Calculations on Zn4Au2Ca [P42/mnm] with r2SCAN yield a R(450 nm) of 64 %, a R(550 nm) of 64 %, a R(633 nm) of 67 % and a R(650 nm) of 67 %.
Calculations on CoZr3 [Cmcm] with r2SCAN yield a R(450 nm) of 55 %, a R(550 nm) of 60 %, a R(633 nm) of 59 % and a R(650 nm) of 59 %.
Calculations on MgY3La3S8 [R-3m] with r2SCAN yield a R(450 nm) of 7 %, a R(550 nm) of 12 %, a R(633 nm) of 16 % and a R(650 nm) of 21 %.
Calculations on RuNiY3 [Pmmn] with r2SCAN yield a R(450 nm) of 53 %, a R(550 nm) of 56 %, a R(633 nm) of 56 % and a R(650 nm) of 57 %.
With r2SCAN, we obtain for TiNb2Sn [P42/mmc] a R(450 nm) of 52 %, a R(550 nm) of 54 %, a R(633 nm) of 58 % and a R(650 nm) of 58 %.
With r2SCAN, we obtain for GaPd6Sc2 [R-3m] a R(450 nm) of 59 %, a R(550 nm) of 58 %, a R(633 nm) of 59 % and a R(650 nm) of 58 %.
With r2SCAN, we obtain for Ti3Ni4P4 [Immm] a R(450 nm) of 47 %, a R(550 nm) of 52 %, a R(633 nm) of 50 % and a R(650 nm) of 50 %.
Calculations on GaMg6Si2 [Immm] with r2SCAN yield a R(450 nm) of 70 %, a R(550 nm) of 66 %, a R(633 nm) of 67 % and a R(650 nm) of 68 %.
With r2SCAN+rVV10, we obtain for La6SeS5 [C2/m] a R(450 nm) of 23 %, a R(550 nm) of 23 %, a R(633 nm) of 62 % and a R(650 nm) of 66 %.
Calculations on ZnIr3Y2Si4 [P-4m2] with r2SCAN yield a R(450 nm) of 39 %, a R(550 nm) of 50 %, a R(633 nm) of 58 % and a R(650 nm) of 59 %.
Calculations on SnCuAs2 [Pmn21] with r2SCAN yield a R(450 nm) of 37 %, a R(550 nm) of 37 %, a R(633 nm) of 40 % and a R(650 nm) of 41 %.
With r2SCAN, we obtain for AuHfLi [P4/nmm] a R(450 nm) of 60 %, a R(550 nm) of 51 %, a R(633 nm) of 52 % and a R(650 nm) of 52 %.
With r2SCAN, we obtain for Au3CuMg [C2/c] a R(450 nm) of 57 %, a R(550 nm) of 68 %, a R(633 nm) of 83 % and a R(650 nm) of 84 %.
With r2SCAN, we obtain for Ga4AgPt3Ba2 [P-4m2] a R(450 nm) of 51 %, a R(550 nm) of 61 %, a R(633 nm) of 62 % and a R(650 nm) of 62 %.
Calculations on PtNbTa3 [P21/m] with r2SCAN yield a R(450 nm) of 54 %, a R(550 nm) of 60 %, a R(633 nm) of 63 % and a R(650 nm) of 64 %.
With r2SCAN, we obtain for Ga3La2Si2 [C2/m] a R(450 nm) of 57 %, a R(550 nm) of 61 %, a R(633 nm) of 60 % and a R(650 nm) of 60 %.
Calculations on Al4Zn4Sr3 [I-43m] with r2SCAN yield a R(450 nm) of 55 %, a R(550 nm) of 60 %, a R(633 nm) of 61 % and a R(650 nm) of 61 %.
Calculations on Ga3Au2Y3 [Cmcm] with r2SCAN yield a R(450 nm) of 40 %, a R(550 nm) of 46 %, a R(633 nm) of 53 % and a R(650 nm) of 54 %.
With r2SCAN, we obtain for Zn12Ag5La2 [R-3m] a R(450 nm) of 62 %, a R(550 nm) of 67 %, a R(633 nm) of 65 % and a R(650 nm) of 65 %.
Calculations on Ta2Nb5Sn [I4/mmm] with r2SCAN yield a R(450 nm) of 50 %, a R(550 nm) of 53 %, a R(633 nm) of 63 % and a R(650 nm) of 64 %.
With r2SCAN+rVV10, we obtain for Y4PTe2S [P2/m] a R(450 nm) of 23 %, a R(550 nm) of 31 %, a R(633 nm) of 35 % and a R(650 nm) of 36 %.
With r2SCAN, we obtain for Al4AuPtBa2 [Amm2] a R(450 nm) of 40 %, a R(550 nm) of 45 %, a R(633 nm) of 51 % and a R(650 nm) of 52 %.
Calculations on Ga12RhY4 [Im-3m] with r2SCAN yield a R(450 nm) of 60 %, a R(550 nm) of 56 %, a R(633 nm) of 60 % and a R(650 nm) of 61 %.
Calculations on TaPd2Zn [P4/mmm] with r2SCAN yield a R(450 nm) of 50 %, a R(550 nm) of 57 %, a R(633 nm) of 61 % and a R(650 nm) of 62 %.